Simulation summary

amorphous HfO2 film on amorphous SiO2, O atom (bonded to 1 H at 0.99 Å and 2 Hf at 2.19 Å; bonded to the added H; 6.0 Å into the amorphous HfO2 from the other interface) at interstitial H (charge +1; 5.8 Å into the amorphous HfO2 from the interface) in a stack by PBEsol ΔSCF on HSE06 geometries (remark: atoms' shifts narrowly missed their lab check; one small model of the interface) -> O 1s chemical shift relative to the same atom in the absence of the defect 1.17 eV, ΔEB^initial(O 1s) vs. the same atom without the defect 0.59 eV, contribution of final-state screening to the oxygen 1s XPS shift compared with the same atom without the defect 0.58 eV
gaseous germanium tetrafluoride (GeF4), Ge atom (bonded to 4 F), molecule in vacuo by all-electron r²SCAN ΔSCF on r²SCAN+rVV10 geometries -> ΔBE(Ge 3d5/2) vs. gas-phase GeH4 (reference Ge bonded to 4 H) 4.27 eV
gas-phase abstraction Ru(CH2CHCH2)2(cod) + H → Ru(cyclo[CH2CH2CHCHCH2CHCHCH])(CH2CHCH2)2 + H2, cod: 1,5-cyclooctadiene by ωB97X-D3(BJ) -> C–H bond distance (reacting bond, first reactant) 1.11 Å, MBO(C–H) for the reacting bond in the first reactant 0.94, atomic charge of Ru in the first reactant from Hirshfeld population analysis 0.40 e, partial charge on the reacting carbon atom of the first reactant (Hirshfeld) -0.08 e
adsorbate-free InAs(110), etch step *In + *AsH2 + HBr(g) → *In-Br + AsH3(g) (HBr turning AsH2 into AsH3; once the site has reacted with 2 HBr), A_cell = 1.57 nm² by r²SCAN+rVV10 (remark: not checked against measurements; a better way to the gas may need less; includes a rearrangement after desorption) -> energy required to desorb the volatile reaction product -0.11 eV
4H-silicon carbide, aluminum replacing carbon (AlC), 4H, Al on the C(h) site, relaxed off-center into an interstitial–vacancy-like configuration, q = +4, 1 unpaired electron by r2SCAN meta-GGA (remark: rough, as its electronic state depends on the k-points) -> Al off-site displacement Δr 1.57 Å
reactant complex of the gas-phase abstraction Rh(C2H4)2(acac) + NH2 → Rh(CH3C(O)CHC(CH2)O)(C2H4)2 + NH3, doublet; acac: acetylacetonate by PBE0-D3(BJ)//ωB97X-D3(BJ) (remark: not checked against measurements) -> H_rel (298 K, separated reactants as zero) -46.3 kJ mol⁻¹
ZrO2 in the tetragonal P42/nmc phase with 3.12% magnesium and 6.25% tantalum substitution on the cation sublattice, cell and ions relaxed to zero stress, single Zr29Ta2MgO64 SQS cell by r²SCAN+rVV10 (remark: this method missed its lab check) -> energy relative to the polar o-phase (Pca2_1) 26.7 meV per formula unit
Si–N bond-breaking reaction between H3PO4 and SiF3-N(SiH3)2 (silicon nitride in the cluster approximation) under aqueous conditions, no further explicit waters, etchant at 1 mol/L, associative path by r²SCAN-D4/SMD//B3LYP-D4 (remark: this method missed its lab check) -> Gibbs free energy of the reactant complex relative to the separated reactants at 25 °C 29.0 kJ mol⁻¹, first transition-state free energy referenced to the reactants at infinite separation (silicon–oxygen bond formation, 25 °C) 32.3 kJ mol⁻¹, Gibbs free energy of the first intermediate (adduct) relative to the separated reactants at 25 °C 25.3 kJ mol⁻¹, Gibbs energy ΔG of transition state 2 (transfer of hydrogen) relative to the infinitely separated reactants at 25 °C 34.3 kJ mol⁻¹, G_rel of intermediate 2 (adduct, 25 °C, reference: reactants at infinite separation) 13.4 kJ mol⁻¹, TS3 free energy vs. free reactants (Si-N bond rupture, 25 °C) 23.7 kJ mol⁻¹
amorphous-phase SrTiO3, reaction Sr-O + HCl → Sr-Cl + H-O of one molecule with one Sr-O bond, at a representative 2.48 Å Sr–O bond, with the attacked Sr coordinated by 6 O, and the leaving O by 1 Ti and 3 Sr at 99°, 110° and 149° to that bond by r²SCAN+rVV10 (remark: a learned potential made the glass; other bonds change too; the molecule falls apart with no barrier; the attacked bond doesn't fully break) -> ΔE_ZPE for the reaction (starting from the free gas and the empty glass) 0.15 eV
reaction SiHCl3* → SiHCl2* + Cl* on Co/Si-terminated CoSi(100) precovered with 8.5 Cl per nm², slab cell with a surface area of 1.17 nm² by harmonic transition-state theory on r²SCAN+rVV10//rev-vdW-DF2 (remark: the same calculation in rev-vdW-DF2 missed its lab check on clean surfaces' barriers; the surface itself rearranges; the saddle has no imaginary mode on a rigid slab; the layer rearranges into a higher form than its reference, and a lower one may exist; the slab's lower magnetic state isn't used) -> log₁₀ of the forward rate constant kf (s⁻¹) at 200 °C -16.7, log₁₀ of the forward rate constant kf (s⁻¹) at 300 °C -11.9, log₁₀ of the forward rate constant kf (s⁻¹) at 400 °C -8.5
2H-aluminum nitride, lithium–vacancy complex (LiAl–VN), charge -1, atom: N with 3 Al at 1.82 to 1.83 Å and 1 Li at 1.97 Å, 2.0 Å from the defect by PBEsol ΔSCF on r²SCAN geometries (remark: such values missed their lab check) -> EB(N 1s) − EB(N 1s, perfect crystal) -1.55 eV
bare (001)-oriented monoclinic HfO2 surface, ordered monolayer of the sulfonic acid C10H5F17O3S (R-SO3H → RSO3* + H*, R = 1H,1H,2H,2H-perfluorodecyl, H* on a surface anion), 1.9 molecules per square nanometre, with 1 in the computational cell by rev-vdW-DF2 (remark: this kind of calculation missed its lab check; includes a rearrangement of the surface) -> monolayer height, measured from the uncoated surface's highest atom to the molecules' highest atom with H omitted 8.6 Å
SiO2(101) (α-cristobalite, 4.9 single silanols/nm²), band of the O-H stretch of hydrogen-bonded OH bonded to Si (one mode per cell) at the reacting site after the step O-HfCl3* + O → O-HfOCl2* + Cl (earlier: HfCl4 binds at O-H and loses Cl as HCl), 1.6 nm² per periodic cell by r²SCAN+rVV10 (remark: not checked against measurements; the product may have lower forms) -> IR intensity per cell with the field normal to the surface 250 km/mol
the gas-phase protolysis ScCp2Cl + N2H4 → Sc(NH2NH)CpCl + CpH by ωB97M-V//ωB97X-D3(BJ) -> Eckart κ(T) for the highest transition state at T = 100 °C 1, Eckart κ(T) for the highest transition state at T = 200 °C 1, Eckart κ(T) for the highest transition state at T = 300 °C 1, Eckart κ(T) for the highest transition state at T = 400 °C 1
the gas-phase reaction WCl5 + cyclo[OSiH2OSiH2OSiH2OSiH2] → W(OSiH2OSiH2OSiH2OSiH2Cl)Cl4, second reactant: a molecular model of a siloxane ring of four Si; surface modeled: silica by ωB97X-D3(BJ) (ωB97X-V for some structures) -> entropy of activation at 298 K with respect to the free reactants (doublet channel, 1 bar standard state) -203.4 J/(mol K), ZPE correction to the doublet barrier height measured from the isolated reactants 3.2 kJ mol⁻¹
zinc-blende cadmium telluride (F-43m), fluorine replacing tellurium (FTe), charge -1, C2v symmetry, local vibrational mode: the 2nd highest of 2 by HSE06 at r²SCAN's lattice (remark: may lie within the host's longitudinal optical band) -> ω_harm (64-site cell, 1 k-point) 164 cm-1
uncovered (111) face of platinum, Cl atom (in Cl3MoO; bonded to Mo, and to Pt of the surface; one of 2 alike) of the adsorbed product of the step MoOCl4 → MoOCl3* + Cl*, at a coverage of 0.94/nm² by r²SCAN ΔSCF on r²SCAN+rVV10 geometries (remark: not checked against measurements; the program warned about the relaxation's electronic state; the product may have lower forms) -> ΔBE(Cl 2p3/2) vs. Cl bonded to Mo in MoOCl4(g) (adsorbate-free surface work function Φ added) -1.95 eV, Cl 2p3/2 BE shift, initial-state part (adsorbate-free surface WF added, reference: Cl bonded to Mo in gas-phase MoOCl4) 0.51 eV, Cl 2p3/2 BE shift due to final-state effects, referenced to Cl bound to Mo in MoOCl4 vapor (WF of the adsorbate-free surface added to the BE) -2.46 eV
Ta2C (P-3m1), B migration by the interstitial mechanism, in the fastest direction, within the (001) plane, under 1 bar each of B2H6 and H2, as if the solution stayed dilute and no compound formed by PBEsol + harmonic transition-state theory on rescaled r²SCAN geometries and vibrations (remark: not checked against measurements; one saddle of the network is mostly a move of host atoms, with an assumed prefactor; a lower path may have been missed; beyond the dilute limit, so only a formal value) -> log10 permeability in atoms/(m·s) at 100 °C -21.9, log10 permeability in atoms/(m·s) at 400 °C 0.3, log10 permeability in atoms/(m·s) at 800 °C 10.7
Ge(110) covered with hydrogen except at the reacting site, band of the Ge-H stretch of GeH bonded to three Ge (one mode per cell) beside the reacting site before the step SiH4(g) → SiH3* + H* (at two bonded surface atoms (bare Ge and bare Ge)), 1.4 nm² per periodic cell by rev-vdW-DF2 -> mean length of the bonds involved in the stretch 1.566 Å
gaseous SiMe3Br, name: bromotrimethylsilane by binary-encounter-Bethe (BEB) theory on G0W0 levels//ωB97X-D3(BJ) (remark: this method missed its lab check) -> maximum total electron-impact ionization cross section 17.3 Å²
the reaction Ru(Cp)* → Ru(cyclo[CCHCHCHCH])* + H* on Ru(0001) precovered with 3.9 O per nm², 1.02 nm² cell by harmonic transition-state theory on RPBE//rev-vdW-DF2 (remark: an adsorbate's ring lies on the surface, and has nearly left its metal) -> log10 of the backward rate constant in site⁻¹ s⁻¹ at 300 °C and unit coverages 13.1
gas-phase reaction RuCp2 + Si(OCH3)(OSiH3)3 → Ru(CH3O)Cp + Si(OSiH3)3(cyclo[CHCHCHCHCH]), second reactant: a molecular model of a methoxy group; surface modeled: silica by ωB97M-V//ωB97X-D3(BJ) (remark: another of the model's groups binds in the highest saddle, which may lie too low) -> Eckart κ(T) for the highest transition state at T = 100 °C 1, Eckart κ(T) for the highest transition state at T = 200 °C 1, Eckart κ(T) for the highest transition state at T = 300 °C 1, Eckart κ(T) for the highest transition state at T = 400 °C 1
pseudomorphic Al0.25Ga0.75N on GaN(0001), N atom (bonded to 1 Al at 1.89 Å and 3 Ga at 1.93 to 1.98 Å; 3.2 Å from the defect's centre; 1.0 Å into the Al0.25Ga0.75N from the interface at the Ga face (0001) of GaN) at an N vacancy (charge -1; 1.0 Å into the Al0.25Ga0.75N from the interface at the Ga face (0001) of GaN) in a stack by r²SCAN ΔSCF on HSE06 geometries (remark: atoms' shifts narrowly missed their lab check; one small model of the interface; the alloy is an ordered stand-in; includes this model's interface dipole) -> N 1s BE shift (reference: mean line position inside defect-free GaN) -0.63 eV
monoclinic zirconia, germanium–nitrogen complex (GeZr–NO), most stable geometry for each charge state by DD-r²SCAN (remark: its two charges lie on unlike sites or axes; not checked against measurements) -> (+3/+1) defect level above the top of the valence band 2.41 eV, dε(+3/+1)/dP, referenced to the VBM -2 meV/GPa, ∂(E_CBM − ε(+3/+1))/∂P 3 meV/GPa
the reaction PF3* → PF2* + F* on Al-terminated Ni2Al3(10-11) by rev-vdW-DF2 (remark: not checked against measurements; an adsorbate has partly split) -> surface reaction energy ΔE, each adsorbate in its own cell -0.77 eV
a Si dangling bond (backed by three O) near the interface of SiO2 on Si0.75Ge0.25(110) strained to Si, 4.3 Å into the amorphous SiO2 from interface 2, total charge 0, reaction: Si-H + H2O → Si-OH + H2 by r2SCAN meta-GGA (remark: one path at one site in one model; may include a change elsewhere in the stack; not checked against measurements) -> forward reaction barrier 0.88 eV, backward barrier 2.12 eV, ΔE_rxn -1.25 eV
amorphous ternary oxide containing indium and gallium in a mole ratio of 1 to 5, O atom (neighbours Ga at 1.83 Å (which has 4 O), Ga at 1.86 Å (4 O), In at 2.15 Å (6 O)), melt-quench model no. 6, without defects, 1 eV smearing, energy calibration from the experimental ZnO peak position by r²SCAN with half a core hole (remark: such values missed their lab check; a learned potential made the glass) -> rising-edge energy at 0.25 Mb in the O K-edge absorption spectrum 532.79 eV, normalized first moment of the O K-edge XAS spectrum over 528–548 eV 539.20 eV, energy of the 1st of 3 peaks in the oxygen K-edge X-ray absorption spectrum 535.0 eV, energy position of oxygen K-edge XANES peak 2 of 3 538.5 eV, O K-edge photoabsorption peak location (no. 3 of 3) 540.5 eV
In-Ga-Zn oxide (amorphous, 3:2:1 metal atomic ratio), O atom (bonded to 3 In and 1 Zn at 2.01 to 2.26 Å), non-defective cell, melt-quench realization 6 by LAK on r²SCAN geometries (remark: such values missed their lab check; a learned potential made the glass) -> ¹⁷O quadrupolar coupling constant C_Q 2.43 MHz
sublimation 1/3 Ag3(C5BrF6N2)3(s) → AgBrC5F6N2(g) (C5BrF6N2 has SMILES FC(F)(F)c1n[n-]c(C(F)(F)F)c1Br), molecular lattice, primitive orthorhombic, sp. gr. Pbca, Z = 8 by r²SCAN-D4//rev-vdW-DF2 (remark: the same calculation in rev-vdW-DF2 missed its lab check on differences between like compounds) -> static sublimation energy without vibrational contributions 268.8 kJ mol⁻¹, estimated sublimation enthalpy ΔH_sub at 298 K (static ΔE_sub − 2RT) 263.9 kJ mol⁻¹
reaction Rh(EtCp)(cod)* → Rh(cyclo[CH2CH2CHCHCH2CHCHCH])(EtCp)* + H* on Rh(211) precovered with 7.9 O per nm², 1.78 nm² cell, cod: 1,5-cyclooctadiene by optB88-vdW//rev-vdW-DF2 (remark: the same calculation in rev-vdW-DF2 missed its lab check on clean surfaces' barriers; the layer rearranges into a higher form than its reference, and a lower one may exist; it binds differently on the clean surface) -> coverage-induced shift of the transition-state energy from its clean-surface value, both relative to the gas phase 2.10 eV
HfZrO4 (Pc), Ga on Hf's site next to Ti on Hf's site, polar orthorhombic phase, Hf and Zr in alternate (001) planes, charge -1, atom: Ga with 6 O at 1.91 to 2.35 Å, part of the defect by PBEsol ΔSCF on r²SCAN geometries (remark: such values missed their lab check, which had only other elements) -> ΔEB(Ga 2p) relative to Ga_Hf (q = -1) 0.11 eV
tantalum disilicide (P6222), S_i diffusion, kick-out ground state S_Si, highest-energy saddle point along [001], nearest neighbours of S: 4 Si, 4 Ta, Si host atoms displaced from lattice positions by r2SCAN meta-GGA -> minimum S-Si distance 2.31 Å, minimum S-Ta distance 2.52 Å, S offset from the closest perfect-lattice Si position (a vacancy) 0.31 Å